Computed values

Calculations on a surface Hf atom (bonded to 6 O; 1.5 Å below the adsorbate-free surface's top heavy atom) beside the adsorbed product of the step O-H* + (O)2HfCl2* → (O)3HfCl* + HCl (earlier: HfCl4 binds at O-H and loses Cl as HCl, then the grafted group loses Cl as HCl to another O-H) on hydroxylated m-HfO2(001) slab with 7.6 bridge-bonded OH per nm² of surface (adsorbed at an areal density of 0.95/nm²) with r²SCAN on r²SCAN+rVV10 geometries (remark: the product may have lower forms) yield a ground-state q_Bader(Hf) of 2.61 e and an atoms-in-molecules (AIM) charge on Hf with the core vacancy present and its charge counted of 2.75 e.